Cd₄SnSe₅ (space group I4/mmm), uniaxial strain ε = -1% along [110] | r2SCAN | electronic density of states near the Fermi level (within about 0.2 eV) 0.138 states/eV per atom | energy relative to the unstrained structure 0.600 meV/atom | σ_uniaxial (tensile > 0) -0.910 GPa
Ti₄PAsBiSb (space group P2/m) | PBEsol | electronic density of states near the Fermi level (within about 0.2 eV) 0.654 states/eV per atom | Voigt–Reuss–Hill shear modulus 55.41 GPa | Hill-averaged Young's modulus 142.1 GPa | Poisson's ratio (Hill) 0.282 | aggregate compressional wave velocity V_P 5.112 km/s | isotropic aggregate V_S 2.815 km/s
Ti₂TaCu₃ (space group P2/m), using the Ti₂TaAl₃ cell parameters | optB88-vdW | electronic density of states near the Fermi level (within about 0.2 eV) 1.190 states/eV per atom
Zr₂WNi (space group P4/mmm) | HSE06 | electronic density of states near the Fermi level (within about 0.2 eV) 0.660 states/eV per atom | Fermi-surface average of v_F 4.582 10⁵ m/s
D03 triiron silicide, -2.4% strain along [001], no Poisson relaxation | LDA | electronic density of states near the Fermi level (within about 0.2 eV) 1.032 states/eV per atom | Fermi-surface average of v_F 1.687 10⁵ m/s | electron spin polarization in an energy window around E_F 50.30 % | largest atomic spin magnetic moment 2.232 Bohr magnetons | σ_uniaxial (tensile > 0) -9.547 GPa [measured: unstrained Fe3Si (Cu2MnAl type, Fm-3m): ordered moment 2.15 μB (for Fe, Fe II site)]
L12 ZrAl3 (space group Pm-3m), at 6 GPa | HISS | electronic density of states near the Fermi level (within about 0.2 eV) 0.422 states/eV per atom | Fermi-surface average of v_F 7.676 10⁵ m/s
TlIrS₂ (space group R3̄m) | LDA | electronic density of states near the Fermi level (within about 0.2 eV) 0.241 states/eV per atom | Fermi-surface average of v_F 3.162 10⁵ m/s
Sn₃Se₄Te₂ (space group P3̄m1) | r2SCAN+rVV10 | electronic density of states near the Fermi level (within about 0.2 eV) 0.163 states/eV per atom
Cu2TiP2 (space group P-3m1) | HSE12s | electronic density of states near the Fermi level (within about 0.2 eV) 0.115 states/eV per atom
SnTi₂O (space group Cmmm) | LDA+SOC | electronic density of states near the Fermi level (within about 0.2 eV) 0.409 states/eV per atom | Fermi-surface average of v_F 3.548 10⁵ m/s
Sr2TaO4 (space group I4/mmm), at 2 GPa | HSE06 | electronic density of states near the Fermi level (within about 0.2 eV) 0.248 states/eV per atom
lanthanum(II) bromide (LaBr₂) (space group R3m) | r2SCAN+D3(BJ) (remark: doubtful: the average over energy may be far from the value at the Fermi level itself, and can even change the other way) | electronic density of states near the Fermi level (within about 0.2 eV) 1.488 states/eV per atom
MnP-type palladium monosilicide, -3% biaxial strain parallel to (001) | r2SCAN | electronic density of states near the Fermi level (within about 0.2 eV) 0.275 states/eV per atom | energy relative to the unstrained structure 19.51 meV/atom | mean in-plane stress (negative in compression) -7.138 GPa
Mg₂CuSn (space group P4/mmm), using the Mg₂AuSn cell parameters | vdW-DF3-opt2 | electronic density of states near the Fermi level (within about 0.2 eV) 0.363 states/eV per atom
CsKIn₂Pb₂ (space group P4mm), under +2.25% shear between [100] and [001] | SOGGA (remark: doubtful) | electronic density of states near the Fermi level (within about 0.2 eV) 0.163 states/eV per atom
MgPt₅ (space group Cmmm) | PBEsol | electronic density of states near the Fermi level (within about 0.2 eV) 0.800 states/eV per atom